DFT results

Boltzmann equation in r²SCAN run on CaMgZnAs₂ (calcium magnesium zinc arsenide) [P3m1] finished: relative coherence contribution to the lattice thermal conductivity at 300 K (BTE, r2SCAN) = 2.35 %, ratio of κL in the most conductive direction to that in the least conductive at 300 K (Boltzmann transport, r²SCAN) = 1.49, lowest directional κL at 300 K (r2SCAN) = 3.23 W/(m·K), average frequency-normalised phonon linewidth at 300 K (Boltzmann transport, r2SCAN) = 1.27 %, directionally averaged lattice thermal conductivity κL at 300 K from the r2SCAN phonon BTE = 4.28 W/(m·K)
r²SCAN run on BaAg2SiTe4 [I222] finished: EPC constant λ at a p-type doping level of 0.1 holes/atom (r2SCAN) = 0.50, logarithmic average frequency of the Eliashberg function α²F(ω) from r2SCAN with 0.1 doped holes per atom = 4.7 meV, r2SCAN superconducting transition temperature from anisotropic theory with 0.1 holes per atom = 0.7 K, superconducting critical temperature Tc at a hole concentration of 0.1 per atom in r2SCAN = 0.6 K
r²SCAN run on BaCrF₇ (barium chromium fluoride) [P2₁/c] finished: density ρ = 4.19 g cm⁻³, E_hull (compound itself excluded from the hull) = 18 meV per atom, cohesive energy = 4.32 eV per atom
r²SCAN run on Cu2InGaTe4 [I-4] finished: lattice thermal conductivity along the most conductive direction at 300 K (BTE, r2SCAN) = 7.97 W/(m·K)
HSE06 run on RbLiCrO4 [P31c] finished: optical birefringence at a wavelength of 193 nm based on the HSE06 electronic structure = 0.008, refractive index n at 193 nm from the HSE06 band structure = 2.10
r²SCAN run on Ni₇B₃ (nickel boride) [P6₃mc] finished: bulk modulus B0 = 244 GPa
r²SCAN run on ZnGeAsP [Cc] finished: shear modulus μ = 49 GPa, Young modulus = 122 GPa
r²SCANh run on CuGePS [Pca21] finished: net magnetic moment μ = 0.00 Bohr magnetons per atom
HSE06 run on LaCuOTe [P4/nmm] finished: computed direct gap Eg^dir = 2.21 eV; vs experimental value: band gap = 2.31 eV (298 K, bulk sample)
HSE06, on the structure from r²SCAN+U run on Gd₂WO₆ (gadolinium tungsten oxide) [P2₁2₁2₁] finished: optical dielectric constant = 4.17
r²SCAN run on intermetallic Ag₃Au₂Sn(013) surface [Fddd] finished: vacuum work function = 4.63 eV
strained cells' stresses (r²SCAN+rVV10) run on In₂Ag₂Te₃Se [C2] finished: input longitudinal modulus for the AMSET calculation = 64 GPa
r²SCAN run on Na6Hf2O7 [C2/c] finished: V/N = 12.6 Å3/atom
HSEsol run on AlGa₂AsSe₃ [P1] finished: computed direct gap Eg^dir = 2.02 eV, density ρ = 4.84 g cm⁻³, E_hull (compound itself excluded from the hull) = 59 meV per atom
r²SCAN run on intermetallic Sc₂Hg₃In₃ [Pmmm] finished: formation enthalpy = -0.35 eV per atom
strained cells' levels (r²SCAN, without spin-orbit coupling) run on AlTe (aluminum telluride) [P6₃/mmc] finished: DP constant for holes = 3.3 eV
r²SCAN+rVV10 run on Bi₂O₂Se [I4/mmm] finished: density ρ = 9.55 g cm⁻³, E_hull (compound itself excluded from the hull) = -69 meV per atom, cohesive energy = 3.78 eV per atom
r²SCAN run on HfZr₃O₈ (hafnium zirconium oxide) [I-42m] finished: lattice thermal conductivity κa at 300 K from r2SCAN BTE calculations = 3.79 W/(m·K), lattice thermal conductivity along the b axis at 300 K (BTE, r2SCAN) = 3.79 W/(m·K), κL along c at 300 K (r2SCAN-BTE) = 3.03 W/(m·K), κ-weighted median phonon MFP (r2SCAN, BTE, 300 K) = 1.5 nm, average lattice thermal conductivity κL at 300 K without isotope scattering (Boltzmann transport equation, r2SCAN) = 3.54 W/(m·K), four-phonon contribution to the total scattering rate of heat-carrying phonons at 300 K (BTE, r2SCAN) = 13.0 %
fully quasi-harmonic phonons in HSE06 (with r²SCAN's k-mesh correction) run on MgSiF₆ [R-3] finished: directionally averaged coefficient of linear thermal expansion at 300 K from HSE06 within the full quasiharmonic approximation = 20.2 ppm/°C
Boltzmann equation in r²SCAN run on ZnNa₂SiO₄ [Pc] finished: relative coherence contribution to the lattice thermal conductivity at 300 K (BTE, r2SCAN) = 7.00 %, ratio of κL in the most conductive direction to that in the least conductive at 300 K (Boltzmann transport, r²SCAN) = 1.56, lattice contribution to the thermal conductivity along the least conducting axis at 300 K, calculated by solving the BTE with the r²SCAN functional = 4.21 W/(m·K), average frequency-normalised phonon linewidth at 300 K (Boltzmann transport, r2SCAN) = 2.60 %, r2SCAN direction-averaged lattice thermal conductivity κL at 300 K = 5.3 W/(m·K)
r²SCAN+U run on VLi₅Si₂O₈ [P2₁] finished: density ρ = 2.73 g cm⁻³, E_hull (compound itself excluded from the hull) = 64 meV per atom
HSE06, on the structure from r²SCAN+U run on CsTiVF₆ (cesium titanium vanadium fluoride) [Imma] finished: optical dielectric constant = 2.34
HSE06 run on zincblende BeTe finished: κL along a at 300 K (HSE06, BTE) = 87.15 W/(m·K), bb component of the lattice thermal conductivity tensor at 300 K (BTE with HSE06 force constants) = 87.15 W/(m·K), lattice thermal cond. κ_latt ∥ c (T = 300 K, HSE06, Boltzmann eq.) = 87.15 W/(m·K), cutoff MFP giving half of the total lattice thermal conductivity at 300 K by the BTE with the HSE06 hybrid functional = 186.2 nm, isotopically pure mean κL at 300 K (HSE06, BTE) = 189.26 W/(m·K), four-phonon scattering fraction for heat-carrying phonons at 300 K (BTE, HSE06) = 10.0 %
r²SCAN+U run on PdCr₂O₆ (palladium chromium oxide) [Pnnm] finished: bulk modulus B0 = 169 GPa
r²SCAN run on CsSmCdSe₃ (cesium samarium cadmium selenide) [Cmcm] finished: shear modulus μ = 15 GPa, Young modulus = 37 GPa
r²SCAN run on EuBCO (Cu₃EuBa₂O₇) finished: shear modulus μ = 64 GPa, Young modulus = 163 GPa
PBEsol run on chalcopyrite AlAgTe₂, temperature: 300 finished: phonon thermal conductivity κph in the best heat-conducting direction at 300 K (Boltzmann transport, PBEsol functional) = 2.22 W/(m·K), orientation-averaged κph at 300 K with all elements monoisotopic, from PBEsol Boltzmann transport = 2.17 W/(m·K), relative contribution of four-phonon processes to the scattering of heat-carrying modes at 300 K, from the Boltzmann transport equation with the PBEsol functional = 25.4 %, mean free path at which the normalised cumulative κph reaches 0.5 at 300 K in PBEsol BTE calculations = 87.1 nm, a-axis lattice thermal conductivity at 300 K (BTE, PBEsol) = 2.22 W/(m·K), lattice thermal conductivity along the b axis at 300 K from the Boltzmann transport equation with PBEsol = 2.22 W/(m·K)
r²SCAN+rVV10 run on clinohedrite (CaZnSiO₄·H₂O) finished: shear modulus μ = 47 GPa, Young modulus = 121 GPa
AMSET without the carriers' screening of phonons (r²SCAN's bands fitted to HSE06's, with spin-orbit coupling) run on SnGe4Te4Se [R3m], temperature: 600, bands: hse06, carriers: holes, doping: 19 finished: intrinsic hole–polar-phonon scattering rate at 600 K = 34.7 per ps, AMSET-predicted Seebeck coefficient α at nh = 10¹⁹ cm⁻³ and T = 600 K = 331 μV K⁻¹
r²SCAN run on Zr₂CuGe₂ (zirconium copper germanide) [C2/m] finished: phonon-limited resistivity along the most conductive direction at 300 K = 29.23 μΩ-cm
r²SCAN run on Sr₂SiS₄ [P2₁], temperature: 300 finished: lattice thermal conductivity along the most conductive direction at 300 K (BTE, r2SCAN) = 0.97 W/(m·K), average lattice thermal conductivity κL at 300 K without isotope scattering (Boltzmann transport equation, r2SCAN) = 0.87 W/(m·K), four-phonon contribution to the total scattering rate of heat-carrying phonons at 300 K (BTE, r2SCAN) = 16.0 %, κ-weighted median phonon MFP (r2SCAN, BTE, 300 K) = 15.2 nm, lattice thermal conductivity κa at 300 K from r2SCAN BTE calculations = 0.81 W/(m·K), lattice thermal conductivity along the b axis at 300 K (BTE, r2SCAN) = 0.88 W/(m·K)
r²SCAN run on intermetallic DyNiAl [P-62m] finished: formation enthalpy = -0.62 eV per atom